Computed values

Formula & Space group & Method & Formation energy [eV per atom] & measured \\
\hline
K$_2$NaTlAs$_2$ & Ibam & r2SCAN+rVV10 & -0.5 & - \\
CsK2CeI6 & R3 & r2SCAN+U & -1.7 & - \\
BaCdOSe & P6$_3$mc & r2SCAN+rVV10 & -1.9 & - \\
NaTl$_3$F$_6$ & Fm$\bar{3}$m & r2SCAN meta-GGA & -2.2 & - \\
CsLi2As & Pmmn & r2SCAN+rVV10 & -0.7 & - \\
Al$_2$CrCl$_8$ & Pca2$_1$ & r2SCAN+U+rVV10 & -1.6 & - \\
NaLiWS$_4$ & Cmcm & r2SCAN+rVV10 & -1.0 & - \\
Sr3Sn5 & Cmcm & r2SCAN meta-GGA & -0.6 & - \\
YScCSe & P-6m2 & r2SCAN meta-GGA & -1.4 & - \\
Sc$_5$Mg$_4$Ag & P4/mmm & r2SCAN meta-GGA & -0.1 & - \\
AcAg$_5$S$_4$ & P$\bar{1}$ & r2SCAN meta-GGA & -0.7 & - \\
Sc4Hf2Sn3C3 & C2/c & r2SCAN meta-GGA & -0.8 & - \\
CaZn$_4$Ga$_3$ & P4/mmm & r2SCAN meta-GGA & -0.2 & - \\
K$_2$Ag$_2$Au & Immm & r2SCAN meta-GGA & -0.1 & - \\
rock-salt CsH & Fm$\bar{3}$m & r2SCAN+rVV10 & -0.3 & formation enthalpy -50 kJ/mol (cubic) \\
Hf2Al6Ge & C2/m & r2SCAN meta-GGA & -0.3 & - \\
MnIO$_2$ & R$\bar{3}$m & r2SCAN+U & -1.1 & - \\
Sr2MgZn4Si3 & P-4m2 & r2SCAN meta-GGA & -0.3 & - \\
RhPt$_2$B & Pmmn & r2SCAN meta-GGA & -0.2 & - \\
CePaS$_3$ & Pnma & r2SCAN meta-GGA & -2.2 & - \\
Na$_2$PbMgO$_4$ & P2/m & r2SCAN meta-GGA & -1.8 & - \\
CaY$_3$Pd$_{12}$ & P4/mmm & r2SCAN meta-GGA & -0.8 & - \\
Mg$_2$AuZn$_3$ & Fmmm & r2SCAN meta-GGA & -0.3 & - \\
RbNa2CrF8 & P-1 & r2SCAN+U & -2.7 & - \\
Sc$_6$Mg$_2$C & Fm$\bar{3}$m & r2SCAN meta-GGA & -0.2 & - \\
La2Ni5Ga3 & Ibam & r2SCAN meta-GGA & -0.5 & - \\
Co$_2$RuGaC & P4/mmm & r2SCAN meta-GGA & 0.0 & - \\
Ta$_2$FeRh & P4/mmm & r2SCAN meta-GGA & -0.2 & - \\
Sr$_5$AgIn$_4$ & P4/mmm & r2SCAN meta-GGA & -0.5 & - \\
Ti2MnPd9 & P4/mmm & r2SCAN meta-GGA & -0.6 & - \\
olivine-type NaYbGeO$_4$ & - & r2SCAN meta-GGA & -2.5 & - \\
AgNi$_2$S$_4$ & Fd$\bar{3}$m & r2SCAN meta-GGA & -0.3 & - \\